{"formula": "NbRuSr2O6", "sg": "C2/m", "case": "-2% uniaxial strain along [010]", "xc": "SevenNet-0 (machine-learned potential)", "ΔE vs. the undeformed cell [meV per atom]": 2.428, "stress along the uniaxial loading direction (positive for tension) [GPa]": -3.053}